First-principles data

indium interstitial in amorphous ZrB₂, seeded in the largest open-volume sites and relaxed, site-averaged by r²SCAN (remark: a learned potential made the glass) → Bader charge of In at rest -0.13 e, VB(In), relaxed site 18.8 Å3, μ(In) at the equilibrium site 0 μ_B, nearest-neighbor distance of In in the relaxed structure 2.29 Å
VN in #187, In_N by r²SCAN (remark: a structure wasn't relaxed in its final electronic state) → In Bader charge -0.09 e, In magnetic moment 0.2 μ_B, relaxation volume 19.4 Å3, shortest In-V interatomic distance 2.31 Å, shortest In-N interatomic distance 2.67 Å
InP, O_P-Be_In complex, in the q = +2 charge state by r²SCAN → average Bader charge of 2 In atoms 4.5 Å from the defect center 0.83 e, net atomic charge from Bader analysis for one In atom 4.6 Å from the center of the defect 0.80 e, average Bader charge of 2 In atoms 4.8 Å from the defect center 0.83 e, average Bader charge of 2 P atoms 5.8 Å from the defect center -0.81 e, net atomic charge from Bader analysis for one P atom 5.9 Å from the center of the defect -0.81 e
α-SnO, Y_Sn-In_Sn complex, charge 0, atom: In with 4 O at 2.33 to 2.36 Å, part of the defect by r²SCAN → ground-state Bader charge of In 0.77 e
(0001)-oriented α-Al₂O₃ with its surface hydroxylated to 15.3 bridging OH per nm², In atom (bonded to 3 N, and to O of the surface) of intact adsorbed In(NMe2)3, surface coverage 0.73 nm⁻² by r2SCAN on r2SCAN+rVV10 geometries → ground-state Bader charge of In 1.66 e, final-state partial charge on In from Bader analysis, including the charge of the core hole 2.03 e, ΔN_Bader of the adsorbate (core-hole state minus ground state, overestimates charge transfer) 0.17